PBE0-D3(BJ)//ωB97X-D3(BJ) gives the gas-phase dissociative ionization e⁻ + MoO2Cl2(NHMe2) → MoO2Cl2⁺ + HNMe2 + 2 e⁻ (remark: not checked against measurements) a 0 K thermochemical limit for the reaction of 12.39 eV.